B4AlSb5 [Imm2] | HSE06@PBE | calculated VBM–CBM gap: 0.66 eV